Crystal  Case  Functional  N–O separation at the saddle point for the bond that breaks [angstrom]  Lower bound on the imaginary frequency along the reaction coordinate at the transition state [cm-1]
clean (111) facet of Cu  reaction Co(CO)3(NO) → O* + C3CoNO3*, 0.88 nm² supercell  r²SCAN+rVV10  1.80  423